DFT results

formula & system & functional & remark & ¹⁷O NMR quadrupolar coupling parameter C_Q [MHz] \\
\hline
InGaZnO$_{4}$ with an amorphous structure & O atom (bonded to 1 Ga and 2 Zn at 1.83 to 1.96 Å), non-defective cell, melt-quench realization 2 & HSE06 on r2SCAN geometries & such values missed their lab check; a learned potential made the glass & 5.25 \\